DFT results

Within r2SCAN+rVV10, Rb3Tm2Cu4Br13 in Pn-3, no. 201 is found to have a ⟨V_Bader⟩(Rb) of 29.8 Å3, a ⟨V_Bader⟩(Tm) of 14.6 Å3, a ⟨V_Bader⟩(Cu) of 15.4 Å3 and a ⟨V_Bader⟩(Br) of 35.8 Å3.
Within r²SCAN, Mn2Ni5Ge in Pbam, no. 55 is found to have a spontaneous magnetization of 1.29 T and a spin polarization at the Fermi level of 0.0 %.
Nb2V3Ni in R-3m, no. 166 was studied in r²SCAN, where its enthalpy of formation equals -0.1 eV per atom.
Y2ZnSi2 in C2/m, no. 12 was studied in r²SCAN, where its C_abs/V of a small sphere in water (400–700 nm) equals 14 μm²/μm³ and its C_abs/V of a small sphere in water (700–1350 nm) equals 7.3 μm²/μm³.
Within r²SCAN, TiNb3 in P4/mmm, no. 123 is found to have an enthalpy of formation of 0.0 eV per atom.
Within r²SCAN, TaVAl in Imma is found to have a Fermi-level density of states g(E_F) in the presence of SOC of 0.65 per eV per atom and an E_coh with spin-orbit coupling of 5.50 eV per atom.
Cs3La2CeSe6 in C2/m, no. 12 was studied in r2SCAN+rVV10, where its theoretical direct gap E_g^dir equals 0.93 eV.
La2Pd3Au in Fmmm was studied in r²SCAN, where its Fermi-level density of states g(E_F) in the presence of SOC equals 0.48 per eV per atom.
Within r²SCAN, K4Ru(NO2)6 in R-3 is found to have a N–O nearest-neighbor distance of 1.25 Å, a Ru–N nearest-neighbor distance of 2.05 Å and a K–O nearest-neighbor distance of 2.81 Å.
Within r²SCAN, RbK2PuO5 in Immm, no. 71 is found to have an average volume per atom of 18 Å^3/atom.
EuSiN2 in I-42d, no. 122 was studied in r²SCAN, where its electron density-of-states effective mass equals 2.8 m₀, its electron effective density of states (Nc) at 300 K equals 1.2e+20 cm⁻³, its ΔE to next CB (same spin) equals 0.31 eV, its ΔE from CBM to opposite-spin CBM equals 0.84 eV, its hole effective mass m_h* equals 16 m₀ and its hole DOS effective mass equals 9.0 m₀.
V6SnGe in Amm2, no. 38 was studied in r²SCAN, where its spontaneous magnetization equals 0.20 T and its spin polarization at the Fermi level equals 52 %.